First-principles data

According to HSE06, the complex formed by S on the O site and Si on the Hf site in baddeleyite-type hafnium(IV) oxide (charge +1, spin 1/2, on the O site with 4 Hf at a mean 2.20 Å, about C1 symmetry, nucleus: O with 3 Hf at 2.12 to 2.19 Å and 1 S at 2.35 Å, 2.35 Å from the atom with the most spin) (remark: this charge is never the stable one) has a p-projected spin magnetization within the atom's PAW sphere of 0.309 electrons.